First-principles data

At the HSE06 hybrid DFT level, chalcopyrite LiInTe<sub>2</sub> (I-42d) shows a computed VBM–CBM gap of 2.26 eV. In the lab, LiInTe2 (I-42d) shows a band gap of 1.5 eV (tetragonal, direct).
At the HSE06 hybrid DFT level, BPSe<sub>3</sub> (P2<sub>1</sub>3) shows a computed lowest direct bandgap of 2.98 eV.
At the r2SCAN+rVV10 level, Cs2Ag2ZrTe4 (C222) shows a compression modulus of 23 GPa.
At the r2SCAN meta-GGA level, Ba<sub>2</sub>TaMoO<sub>6</sub> (R-3m) shows a volumetric mass density of 7.79 g/cc, an energy above the convex hull of competing phases of 8 meV per atom and a cohesive energy per atom of 6.44 eV/atom.
At the r2SCAN+U level, Ba<sub>2</sub>La<sub>2</sub>Mn<sub>4</sub>O<sub>11</sub> (Cmmm) shows a volumetric mass density of 6.40 g/cc and an energy above the convex hull of competing phases of -23 meV per atom.
At the DFT (PBE) level, MgIn<sub>2</sub>Te<sub>4</sub> (I-4) shows a net magnetization of 0.00 μ_B/atom.
At the r2SCAN+U level, Fe<sub>2</sub>VSb<sub>3</sub>O<sub>12</sub> (I4<sub>1</sub>md) shows a net magnetization of 0.00 μ_B/atom.
At the r2SCAN meta-GGA level, Fe2MnGa (P4/mmm) shows a net magnetization μ₀M with unconstrained spin directions of 1.40 T and an E<sub>FM</sub> − E<sub>min</sub> (minimum over collinear and non-collinear orders) of 28 meV per magnetic atom.